Simulation summary

Cd3ZnTe2S2 (space group Pmm2); vdW-DF-cx; mean electron mass 0.08 electron masses
YGaAl2N4 (space group P-42m), cell parameters taken from InGaAl2N4; DFT-r2SCAN; mean electron mass 0.26 electron masses
Cs3RbCu2P2 (space group Pm); DFT-PBEsol; mean electron mass 0.38 electron masses
AgInS2O8 (space group C2/m); DFT-HSE06; mean electron mass 0.50 electron masses